DFT results

Q: What does r2SCAN+SOC give for AlZn2V [P4/mmm, tetragonal]?
A: The mean atomic volume is 13.7 Å3/atom.

Q: What does HSE06+BSE give for ordered Sn0.5Ge1.5O3 [R3, rhombohedral]?
A: The optical gap (lowest bright exciton) is 3.868 eV and the refractive index n at 589 nm with electron-hole interaction is 2.260.

Task: estimate the PET-OMAD-S (machine-learned potential) result for Cd4MgSe5 [I-4m2].
Answer: E_form -0.69 eV/atom

Task: estimate the r2SCAN+SOC result for AuLa2 [Fm-3m, cubic].
Answer: mean atomic volume 33.1 Å3/atom

Task: estimate the SCAN+rVV10 result for ScRb2Cl5 [P4/mmm, tetragonal].
Answer: E_form -2.42 eV/atom

Q: What does r2SCAN meta-GGA give for Li2Ba2ZrSe5 [C2/m]?
A: The directional harmonic mean hole mass ⟨1/m_h*⟩⁻¹ is 0.554 mₑ and the highest Γ-point phonon frequency of the simulation cell is 403.7 cm-1.

Task: estimate the PET-MAD-S 1.6 (machine-learned potential) result for SnSi2 [I41/amd] (-0.8% biaxial strain in the (110) plane).
Answer: energy relative to the unstrained structure 1.019 meV/atom and average in-plane normal stress (+ tensile, − compressive) -0.848 GPa

Q: What does r2SCAN meta-GGA give for Rh2Cr [P63/mmc, hexagonal] (+2% biaxial strain in the (11-20) plane)?
A: The a is 2.685 angstrom, the unit-cell edge length c is 13.07 angstrom, the theoretical density is 10.65 g/cm³, the mean nearest-neighbour (NN) spacing is 2.542 angstrom, the minimum distance from Cr to its nearest neighbors is 2.542 angstrom and the largest Cr–ligand distance in the first coordination shell is 2.685 angstrom.

Q: What does OFR2 give for AlLa2SrO [P4/mmm, tetragonal]?
A: The calculated E_g is 0.00 eV.

Q: What does PET-OMat-S+D3(BJ) (machine-learned potential) give for ZrTe2S6 [C2/m] (-2% biaxial strain in the (001) plane)?
A: The energy relative to the unstrained structure is 3.991 meV/atom and the average in-plane normal stress (+ tensile, − compressive) is -1.441 GPa.

Q: What does DFT (PBEsol) give for Sr2Lu2Cu2SeS5 [Cm]?
A: The mean atomic volume is 20.6 Å3/atom.

Task: estimate the r2SCAN meta-GGA result for Al3Ni5 [Cmmm, orthorhombic] (+1% biaxial strain in the (100) plane).
Answer: mean atomic volume 11.4 Å3/atom

Q: What does HSE06 hybrid DFT give for Sn2RbCsF6 [Pm, monoclinic] (on the lattice of CsRbGe2F6)?
A: The calculated E_g^dir is 3.333 eV.

Q: What does MACE-MPA-0 (machine-learned potential) give for Ti6Nb4CoPd [I4/mmm] (+1.5% biaxial strain in the (110) plane, other dimensions held)?
A: The minimum optical phonon frequency ω_min at the Γ point (imaginary modes negative) is 68.25 cm-1.

Task: estimate the SevenNet-l3i5 (machine-learned potential) result for GaTiZr2 [P4/mmm, tetragonal].
Answer: incompressibility 106 GPa

Task: estimate the r2SCAN meta-GGA result for MgY2SiO6 [I4/m] (on the lattice of MgLa2SiO6).
Answer: minimum optical phonon frequency ω_min at the Γ point (imaginary modes negative) -181.7 cm-1, orientationally averaged electronic relative permittivity ε_r,∞ 4.019, static refractive index n(0) averaged over directions 2.005 and linear birefringence (e-ray index minus o-ray index) 0.100